DFT results

1. cubic MgO(100) grown on cubic Pd(100): r2SCAN+rVV10 (remark: this method missed its lab check) bulk-crystal DC dielectric constant of the film material in the thickness direction 9.38, high-frequency relative permittivity ε∞ of the film's bulk crystal along the interface normal 3.01
2. cubic SrO(100) grown on tetragonal BaTiO₃(100): r2SCAN+rVV10 work of separation (WoS) 1.16 J/m^2, shortest nearest-neighbour distance across the interface 1.88 Å, interfacial dipole energy -2.61 eV
3. B₀.₆Al₀.₄O₁.₅/Si stack: DFT (r2SCAN) (remark: a learned potential made the glass; this method failed its lab check) gate insulator density ρ_ins 2.106 g/cm^3, high-frequency dielectric constant of the insulator 2.210
4. ML Bi₂Se₃/Mo(110) interface: r2SCAN+rVV10 with HSE06 band edges (remark: the sheet didn't stay whole; this method failed a lab check: a barrier's change between two contacts, against spectra) φBp 1.378 eV
5. CdS(101̄0)/NiSi₂ interface: r2SCAN with HSE06 band edges (remark: this method failed a lab check: a barrier's change between two contacts on one III–V crystal; this method failed a lab check: a barrier's change between two nitrides or other such compounds on Si or Ge) φBn 0.42 eV, φBp 1.74 eV
6. crystalline W3MoC4 on amorphous Al2O3: r2SCAN with HSE06 band edges (remark: a learned potential made the glass; doubtful) φBp 3.961 eV
7. Be₀.₇Si₀.₃O₁.₃/ML WS₂ stack: dielectric-dependent PBE0 (remark: a learned potential made the glass; this method failed its lab check) calculated Eg of the dielectric 8.556 eV
8. Cd₂SeTe(110)/RuAl interface: r2SCAN with HSE06 band edges (remark: this method failed a lab check: a barrier's change between two contacts on one III–V crystal; this method failed a lab check: a barrier's change between two nitrides or other such compounds on Si or Ge) φBn 0.09 eV, φBp 1.01 eV
9. O-terminated diamond(001)/Ni interface: r2SCAN with HSE06 band edges (remark: this method failed its lab check) φBn 3.79 eV, φBp 1.51 eV
10. Pd(111)–MgSiN₂(100) (β-NaFeO2 type) interface: r2SCAN+rVV10 (remark: this method failed its lab check) interfacial cleavage energy 2.36 J/m^2, work of adhesion (capped at twice the metal surface energy) 2.36 J/m^2, wetting angle θ 76 deg
11. β-Ga₂O₃(010)/NiAs interface: r2SCAN with HSE06 band edges (remark: this method failed its lab check) φBn 1.42 eV, φBp 2.77 eV
12. In0.8125Ga0.1875As0.0625P0.9375/In0.8125Ga0.1875As0.1875P0.8125 on InP(001): HSE06+SOC conduction band lineup (second layer measured from the first layer) -0.086 eV, valence band lineup (first layer measured from the second layer) -0.038 eV, calculated energy gap of the first layer 1.317 eV, calculated energy gap of the second layer 1.194 eV